[rev-vdW-DF2] SiHI2 on CoSi(100) with mixed Co/Si termination and an iPr-amd precoverage of 1.3 per nm², 1.56 nm² cell, iPr-amd: N,N'-diisopropylacetamidinate (remark: a bond is so stretched that an adsorbate may be little more than its pieces): shortest interfacial I–Co bond, adsorbate I to surface Co = 2.58 Å, shortest interfacial Si–Co bond, adsorbate Si to surface Co = 2.33 Å, shortest Si(adsorbate)–Si(surface) bond length = 2.72 Å, shortest interfacial H–Co bond, adsorbate H to surface Co = 1.55 Å, intra-adsorbate Si–H bond length = 1.86 Å, intra-adsorbate Si–I bond length = 3.12 Å